{"formula": "CuMnCl3I", "sg": "P1", "xc": "DFT-LDA", "largest atomic spin magnetic moment [μB]": 3.541}
{"formula": "orthorhombic Sc₂Ni₂Ge₃", "sg": "Cmcm", "case": "-1.5% (001) biaxial strain, out-of-plane dimension fixed", "xc": "DFT (PBEsol)", "calculated band gap [eV]": 0.00}
{"formula": "tetragonal Pb₂VO₄", "sg": "I4/mmm", "xc": "r2SCAN meta-GGA", "cell volume per atom [Å³/atom]": 13.5}
{"formula": "RuCuCo2Al4", "sg": "I4/mmm", "xc": "r2SCAN meta-GGA", "D_calc [g/cm^3]": 6.652, "mean distance to the closest neighbouring atom [Å]": 2.456, "a-axis length [Å]": 3.945, "c-axis length [Å]": 12.52, "mean bond length between the Cu site and its 8 nearest neighbours [Å]": 2.587}
{"formula": "C4H5BrAtN3", "sg": "P-1", "xc": "PET-MAD-S 1.6+D3(BJ) (machine-learned potential)", "lowest optical-branch frequency at the BZ center (negative for an imaginary mode) [1/cm]": 29.42}
{"formula": "Mn2Ir4InAl", "sg": "P4/mmm", "xc": "PBEsol+DMFT", "max. long-lived d moment (PM state) [μB]": 3.869, "instantaneous d-shell moment (maximum over sites) [μB]": 3.983}
{"formula": "CdI2-type stannic selenide", "xc": "DFT-LDA", "hole eff. mass (directional harmonic avg.) [m0]": 0.417}
{"formula": "tetragonal Ba₂Pt₃AgSn₄", "sg": "P-4m2", "xc": "PET-OMat-S (machine-learned potential)", "cell volume per atom [Å³/atom]": 25.4}